Calculations on the band of the O-H stretch of weakly hydrogen-bonded OH bonded to Mg and Si (one mode per cell) at the reacting site after the step Mg-O-H* + HfCl4 → Mg-O-HfCl3* + HCl (earlier: MgCp2 binds at O-H and loses Cp as CpH, then H2O replaces the grafted group's Cp with OH, releasing CpH) on α-cristobalite SiO2(101) with 4.9 single silanols per nm² (1.6 nm² cell) with GGA-PBEsol (remark: the product may have lower forms) yield a mean bond distance of the stretching bonds of 0.995 Å.